transition-state theory on optB88-vdW//r²SCAN+rVV10 predicts that pivalic acid adsorbed on SiOCH, modeled as methylated amorphous SiO₂ with 2.8 Si-CH₃ and 1.4 OH per nm² (simulation cell cross-section 1.45 nm²) (remark: not checked against measurements; one patch of a glass that a learned potential made; the slab may have a lower form) has a Arrhenius activation energy of molecular desorption (250 °C) of 0.94 eV, a log10 of the rate constant of molecular desorption in s⁻¹ (150 °C) of 6.4, a log10 of the rate constant of molecular desorption in s⁻¹ (250 °C) of 8.6, a log10 of the rate constant of molecular desorption in s⁻¹ (350 °C) of 10.0 and a log10 of the rate constant of molecular desorption in s⁻¹ (450 °C) of 11.0.

harmonic transition-state theory on optB88-vdW//rev-vdW-DF2 predicts that CH₂NH* dissociation to CH₂N* + H* at the (101̄5) surface of ruthenium (remark: the same calculation in rev-vdW-DF2 missed its lab check on barriers) has a log10 of the forward rate constant in s⁻¹ (200 °C) of 3.0, a log10 of the forward rate constant in s⁻¹ (300 °C) of 4.9, a log10 of the forward rate constant in s⁻¹ (400 °C) of 6.2, a log10 of the backward rate constant in s⁻¹ (300 °C, per site at unit coverages) of 1.5 and a log10 of the reaction probability per collision from the gas (300 °C) of 0.0.

HSE06 on r²SCAN+rVV10 geometries predicts that monoclinic ZrO₂ (P21/c) with 6.25% of its metal sites occupied by Ge and 1.56% of its O sites empty, the vacancies being uncompensated (σ = 0, single SQS configuration, Zr₃₀Ge₂O₆₃) (remark: not checked against measurements) has a highest filled level relative to the polar Pca21 phase's (aligned at the anions) of 0.14 eV and a lowest empty level relative to the polar Pca21 phase's (aligned at the anions) of 0.00 eV.

r²SCAN+rVV10 predicts that an isolated slab with 6 metal-atom layers built from bulk P21/c Hf₀.₅Zr₀.₅O₂ in the (001) orientation (alternating Hf/Zr layers, NH substituted for O at 2 site(s) per 27 Å² cell on each side) (remark: not checked against measurements) has a surface energy (mean of both faces, relative to the crystal and free NH3 and H2O at 0 K) of 3.17 J/m², an energy relative to the bulk monoclinic (P21/c) phase and free NH3 and H2O at 0 K of 876.5 meV per cation, an energy of the crystal that it was cut from relative to the bulk monoclinic (P21/c) phase of 0.4 meV per cation and an energy change from the bare film (per O replaced by NH, taking up NH3 and giving off H2O, negative if favorable) of 1.031 eV.